formula	symmetry	case	functional	remark	result
the gas-phase reaction AsH2Et → AsH + C2H6	-	-	transition-state theory on PBE0-D3(BJ)	not checked against measurements; the products need a change of spin	common logarithm of the unimolecular rate coefficient in the high-pressure limit (s⁻¹), 200 °C -8.6; common logarithm of the unimolecular rate coefficient in the high-pressure limit (s⁻¹), 300 °C -4.7; common logarithm of the unimolecular rate coefficient in the high-pressure limit (s⁻¹), 400 °C -2.0
H atom transfer from adsorbed CNH2 to the Si-terminated NbSi2(10-12) surface, leaving CNH*	-	-	RPBE//rev-vdW-DF2	not checked against measurements; the surface itself rearranges	energy change of the surface reaction, each species adsorbed on its own -0.39 eV
reactant complex of the gas-phase reaction Al(CH3CH(CH3)O)(CH3)2 + Si(OH)(OSiH3)3 → Al(CH3)2(OH) + Si(OSiH3)3(OCH(CH3)2)	-	singlet; second reactant: a molecular model of a lone silanol; surface modeled: silica	ωB97X-D3(BJ)	-	Si–O separation for the bond created by the reaction 2.98 angstrom; Mayer bond order for the silicon–oxygen bond established in the course of the reaction 0.00
AlN, layered hexagonal structure, planar layers (constrained)	-	unstrained	r²SCAN	not checked against measurements	energy above the wurtzite phase 227.4 meV per formula unit
alpha-alumina	R-3c	C_Al–F_O center, charge +2, C1 symmetry, atom: the defect's C, with 3 O as neighbours	r²SCAN	-	on-site IFC along the stiffest principal axis (rest of the lattice fixed) 68.0 eV/Å²; on-site force constant along the intermediate principal axis (all other atoms fixed) 65.7 eV/Å²; smallest eigenvalue of the on-site force-constant matrix with all other atoms held fixed 23.4 eV/Å²
the aqueous equilibrium [WO2(OH)2(H2O)2] + H2O2 ⇌ [WO(O2)(OH)2(H2O)2] + H2O	-	ligand, in any protonation state: peroxide	ωB97M-V/SMD//B3LYP-D4 with 12 explicit outer waters	not checked against measurements, and ωB97M-V/SMD's mean absolute error on binding constants is 1.8 log units	log K_eq at 25 °C 3.6; ΔG°_rxn(25 °C) -20.5 kJ mol⁻¹
In-Zn-O in the amorphous phase (In:Zn at. ratio 1:2)	-	O atom (neighbours Zn at 1.92 Å (which has 4 O), Zn at 1.95 Å (4 O), In at 2.09 Å (6 O); 3.96 Å from the defect) at an O vacancy (charge 0; the missing O was bonded to 2 In and 2 Zn; nearest metals In at 1.5 Å, Zn at 1.9 Å, In at 2.6 Å, Zn at 3.0 Å and Zn at 3.0 Å)	LAK on r2SCAN geometries	such values missed their lab check; a learned potential made the glass	¹⁷O quadrupolar coupling constant C_Q 5.16 MHz; asymmetry η_Q of the quadrupole coupling tensor 0.76
adsorbed W monomer on C-modified Ru(0001) (¼ ML C)	-	-	RPBE	not checked against measurements; the adatom is metastable, as it's lower once it enters or rearranges the surface; it may sink or react before it hops; the added element's arrangement is assumed	activation energy for adatom hopping along the easiest direction 1.055 eV